First-principles data

DFT (r2SCAN) predicts that orthorhombic ordered TaW₀.₅Mo₁.₅ (Cmmm) has a minimum W–Mo interatomic distance of 2.74 angstrom and a minimum Ta–Mo interatomic distance of 2.76 angstrom.
r2SCAN+rVV10 gives monoclinic RhTe₂Br (C2/m) a minimum Rh–Te interatomic distance of 2.60 angstrom and a minimum Rh–Br interatomic distance of 2.64 angstrom.
r2SCAN+rVV10 predicts that tetragonal C₂₅H₂₀Cl₄O₈S₄Si (I4̄) has a minimum H–C interatomic distance of 1.08 angstrom, a minimum C–O interatomic distance of 1.36 angstrom, a dNN(C–C) of 1.37 angstrom, a minimum C–S interatomic distance of 1.71 angstrom, a minimum C–Cl interatomic distance of 1.78 angstrom and a minimum Si–C interatomic distance of 1.84 angstrom.
DFT (r2SCAN) predicts that tetragonal Fe₆Ca₂P₅ (I4/mmm) has a minimum Fe–P interatomic distance of 2.26 angstrom and a minimum Ca–P interatomic distance of 3.10 angstrom.
DFT (r2SCAN) predicts that trigonal In₂Zn₂Ag₄Mg₃ (P3̄m1) has a minimum Ag–Zn interatomic distance of 2.63 angstrom, a minimum Mg–Ag interatomic distance of 2.74 angstrom, a minimum Ag–In interatomic distance of 2.81 angstrom and a minimum Mg–Zn interatomic distance of 2.84 angstrom.
DFT (r2SCAN) predicts that CsAu3Ga2 (Pnma) has a minimum Au–Ga interatomic distance of 2.59 angstrom and a minimum Cs–Au interatomic distance of 3.53 angstrom.
DFT (r2SCAN) predicts that monoclinic Hg₃AgF₇ (C2/m) has a minimum Hg–F interatomic distance of 2.21 angstrom and a minimum Ag–F interatomic distance of 2.31 angstrom.
r2SCAN+rVV10 gives monoclinic Tl₃RbCs₂I₆ (C2/m) a minimum Tl–I interatomic distance of 3.49 angstrom, a minimum Rb–I interatomic distance of 3.65 angstrom and a minimum Cs–I interatomic distance of 3.76 angstrom.
DFT (r2SCAN) gives orthorhombic Pt₄CoFe₅ (Pmmm) a dNN(Fe–Fe) of 2.45 angstrom, a minimum Fe–Co interatomic distance of 2.57 angstrom and a minimum Fe–Pt interatomic distance of 2.65 angstrom.
DFT (r2SCAN) predicts that rhombohedral Au₂PdMg₄Li (R3̄m) has a minimum Mg–Pd interatomic distance of 2.73 angstrom, a minimum Mg–Au interatomic distance of 2.75 angstrom and a minimum Li–Mg interatomic distance of 2.83 angstrom.
DFT (r2SCAN) predicts that hexagonal Sn₂Cu₄Zr₃ (P6̄2m) has a dNN(Cu–Cu) of 2.56 angstrom, a minimum Zr–Cu interatomic distance of 2.60 angstrom and a minimum Cu–Sn interatomic distance of 2.63 angstrom.
r2SCAN+rVV10 gives hexagonal BaO (P6₃/m) a minimum Ba–O interatomic distance of 2.56 angstrom.